First-principles data

Compound; Symmetry; Functional; Result
TmAu3Al7; R-3c; r2SCAN; "unscreened Drude ħω_p 3.60 eV; smallest principal Drude plasma energy ħω_p 2.40 eV; energy of the lowest plasmon mode 15.71 eV; solar absorptance at zero transmittance 43 %; light transmittance τv of a 10 nm layer 14 %; hyperbolic spectral bandwidth Δ(ħω) 0.00 eV"
La₆As₃SeS₂; C2/m, #12; r²SCAN+rVV10; "unscreened Drude ħω_p 4.01 eV; smallest principal Drude plasma energy ħω_p 3.88 eV; energy of the lowest plasmon mode 1.49 eV; transparency bandwidth above the plasmon resonance 0.46 eV; solar absorptance at zero transmittance 57 %; light transmittance τv of a 10 nm layer 66 %"
Ta₄Ru₅Sn; P4/mmm, #123; r2SCAN; "unscreened Drude ħω_p 4.14 eV; smallest principal Drude plasma energy ħω_p 1.63 eV; energy of the lowest plasmon mode 16.58 eV; solar absorptance at zero transmittance 44 %; light transmittance τv of a 10 nm layer 18 %; hyperbolic spectral bandwidth Δ(ħω) 0.00 eV"
NbCrPt2; P4/mmm; r2SCAN; "unscreened Drude ħω_p 5.07 eV; smallest principal Drude plasma energy ħω_p 4.57 eV; energy of the lowest plasmon mode 13.29 eV; solar absorptance at zero transmittance 40 %; light transmittance τv of a 10 nm layer 13 %; hyperbolic spectral bandwidth Δ(ħω) 0.00 eV"
CoAuTe₄; C2/m, #12; r²SCAN+rVV10; "unscreened Drude ħω_p 3.83 eV; smallest principal Drude plasma energy ħω_p 2.08 eV; energy of the lowest plasmon mode 17.64 eV; plasmonic quality factor −ε1/ε2 at 633 nm 0.29; solar absorptance at zero transmittance 37 %; light transmittance τv of a 10 nm layer 21 %"
Zr₂TaZn; Pmmm, #47; r2SCAN; "unscreened Drude ħω_p 4.76 eV; smallest principal Drude plasma energy ħω_p 3.49 eV; energy of the lowest plasmon mode 17.07 eV; plasmonic quality factor −ε1/ε2 at 633 nm 0.21; solar absorptance at zero transmittance 39 %; light transmittance τv of a 10 nm layer 22 %"
Ti₃Ni₂In₃; P6̄2m, #189; r2SCAN; "unscreened Drude ħω_p 2.97 eV; smallest principal Drude plasma energy ħω_p 1.92 eV; energy of the lowest plasmon mode 14.08 eV; plasmonic quality factor −ε1/ε2 at 633 nm 0.05; solar absorptance at zero transmittance 43 %; light transmittance τv of a 10 nm layer 23 %"
Hf₅Ga₆; Cmmm, #65; r2SCAN; "unscreened Drude ħω_p 3.68 eV; smallest principal Drude plasma energy ħω_p 2.86 eV; energy of the lowest plasmon mode 15.44 eV; solar absorptance at zero transmittance 49 %; light transmittance τv of a 10 nm layer 30 %; hyperbolic spectral bandwidth Δ(ħω) 0.00 eV"
IrPtZn6; Fmmm; r2SCAN; "unscreened Drude ħω_p 6.28 eV; smallest principal Drude plasma energy ħω_p 5.24 eV; energy of the lowest plasmon mode 14.75 eV; plasmonic quality factor −ε1/ε2 at 633 nm 0.71; solar absorptance at zero transmittance 31 %; light transmittance τv of a 10 nm layer 28 %"
Ca₃In₁₁; Immm, #71; r2SCAN; "unscreened Drude ħω_p 4.59 eV; smallest principal Drude plasma energy ħω_p 4.34 eV; energy of the lowest plasmon mode 11.18 eV; plasmonic quality factor −ε1/ε2 at 633 nm 0.38; solar absorptance at zero transmittance 29 %; light transmittance τv of a 10 nm layer 14 %"
Y₆Rh₅Cu; Cmmm, #65; r2SCAN; "unscreened Drude ħω_p 4.15 eV; smallest principal Drude plasma energy ħω_p 3.86 eV; energy of the lowest plasmon mode 10.42 eV; plasmonic quality factor −ε1/ε2 at 633 nm 0.53; solar absorptance at zero transmittance 40 %; light transmittance τv of a 10 nm layer 45 %"
Y2Pd2Ag; P4/mbm; r2SCAN; "unscreened Drude ħω_p 3.90 eV; smallest principal Drude plasma energy ħω_p 3.82 eV; energy of the lowest plasmon mode 10.84 eV; plasmonic quality factor −ε1/ε2 at 633 nm 0.28; solar absorptance at zero transmittance 40 %; light transmittance τv of a 10 nm layer 38 %"
YSc₂As₃; Immm, #71; r2SCAN; "unscreened Drude ħω_p 2.30 eV; energy of the lowest plasmon mode 16.79 eV; solar absorptance at zero transmittance 59 %; light transmittance τv of a 10 nm layer 33 %; hyperbolic spectral bandwidth Δ(ħω) 0.00 eV; mean imaginary part of the interband dielectric function from 800 to 2500 nm 7.3"
Pd₅Pt₄Ag; P4/mmm, #123; r2SCAN; "unscreened Drude ħω_p 5.95 eV; smallest principal Drude plasma energy ħω_p 4.71 eV; plasmonic quality factor −ε1/ε2 at 633 nm 1.0; solar absorptance at zero transmittance 23 %; light transmittance τv of a 10 nm layer 21 %; hyperbolic spectral bandwidth Δ(ħω) 0.00 eV"
Ca₃Zn₃Ga; C2/m, #12; r2SCAN; "unscreened Drude ħω_p 3.61 eV; smallest principal Drude plasma energy ħω_p 2.30 eV; energy of the lowest plasmon mode 11.20 eV; plasmonic quality factor −ε1/ε2 at 633 nm 0.74; solar absorptance at zero transmittance 34 %; light transmittance τv of a 10 nm layer 38 %"
V₂ZnGa; P4/mmm, #123; r2SCAN; "unscreened Drude ħω_p 3.94 eV; smallest principal Drude plasma energy ħω_p 3.87 eV; energy of the lowest plasmon mode 16.10 eV; solar absorptance at zero transmittance 49 %; light transmittance τv of a 10 nm layer 17 %; hyperbolic spectral bandwidth Δ(ħω) 0.00 eV"
Ti₄Rh₄Pt₅; I4/m, #87; r2SCAN; "unscreened Drude ħω_p 2.87 eV; smallest principal Drude plasma energy ħω_p 2.74 eV; energy of the lowest plasmon mode 11.64 eV; solar absorptance at zero transmittance 38 %; light transmittance τv of a 10 nm layer 12 %; hyperbolic spectral bandwidth Δ(ħω) 0.00 eV"
Mg3Ag4Al; I4/mmm; r2SCAN; "unscreened Drude ħω_p 7.08 eV; smallest principal Drude plasma energy ħω_p 6.18 eV; energy of the lowest plasmon mode 8.81 eV; plasmonic quality factor −ε1/ε2 at 633 nm 0.08; solar absorptance at zero transmittance 25 %; light transmittance τv of a 10 nm layer 15 %"
LaY₂MgCo; P4/mmm, #123; r2SCAN; "unscreened Drude ħω_p 3.52 eV; smallest principal Drude plasma energy ħω_p 3.41 eV; energy of the lowest plasmon mode 10.93 eV; plasmonic quality factor −ε1/ε2 at 633 nm 0.38; solar absorptance at zero transmittance 38 %; light transmittance τv of a 10 nm layer 31 %"
Ta₆Mo₅Sn; Immm, #71; r2SCAN; "unscreened Drude ħω_p 3.68 eV; smallest principal Drude plasma energy ħω_p 3.59 eV; energy of the lowest plasmon mode 22.18 eV; solar absorptance at zero transmittance 40 %; light transmittance τv of a 10 nm layer 17 %; hyperbolic spectral bandwidth Δ(ħω) 0.00 eV"
YAg₂Al₃; P6/mmm, #191; r2SCAN; "unscreened Drude ħω_p 4.39 eV; smallest principal Drude plasma energy ħω_p 4.11 eV; energy of the lowest plasmon mode 12.81 eV; solar absorptance at zero transmittance 42 %; light transmittance τv of a 10 nm layer 15 %; hyperbolic spectral bandwidth Δ(ħω) 0.00 eV"
YPd₂Zn₂; I4/mmm, #139; r2SCAN; "unscreened Drude ħω_p 5.76 eV; smallest principal Drude plasma energy ħω_p 5.33 eV; energy of the lowest plasmon mode 10.16 eV; plasmonic quality factor −ε1/ε2 at 633 nm 1.2; solar absorptance at zero transmittance 29 %; light transmittance τv of a 10 nm layer 41 %"
SrY₃Al₈; P3m1, #156; r2SCAN; "unscreened Drude ħω_p 3.76 eV; smallest principal Drude plasma energy ħω_p 3.53 eV; energy of the lowest plasmon mode 13.83 eV; solar absorptance at zero transmittance 40 %; light transmittance τv of a 10 nm layer 20 %; hyperbolic spectral bandwidth Δ(ħω) 0.00 eV"
Sr₄AsP₂; I4̄2d, #122; r²SCAN+rVV10; "unscreened Drude ħω_p 1.65 eV; energy of the lowest plasmon mode 1.38 eV; transparency bandwidth above the plasmon resonance 0.00 eV; solar absorptance at zero transmittance 72 %; light transmittance τv of a 10 nm layer 88 %; hyperbolic spectral bandwidth Δ(ħω) 0.00 eV"